Computed values

## TiTeSe4 (space group P2/m)
hybrid DFT (HSE06) results
calculated smallest direct gap: 0.65 eV
calculated band gap with SOC: 0.45 eV
calculated direct gap E<sub>g</sub>,dir with spin-orbit coupling included: 0.59 eV

## KYN<sub>4</sub>H<sub>8</sub> (space group C2/c)
hybrid DFT (HSE06) results
calculated smallest direct gap: 4.30 eV
calculated band gap with SOC: 4.25 eV

## Tl<sub>4</sub>RbF<sub>5</sub> (space group I4/m)
DFT (r2SCAN) results
calculated smallest direct gap: 3.12 eV
calculated band gap with SOC: 2.92 eV

## ordered Rb<sub>1.5</sub>K<sub>0.5</sub>WS<sub>4</sub> (space group P-3m1)
r2SCAN+rVV10 results
calculated smallest direct gap: 2.40 eV
calculated band gap with SOC: 2.33 eV